Computed values

Crystal & Symmetry & Theory & Remark & ΔE vs. Fd$\bar{3}$m order [meV per atom] \\
\hline
LiZn & P4$_2$/mmc & PBE+D3(BJ) & doubtful: it includes the strain energy of another functional's geometry & 43.58 \\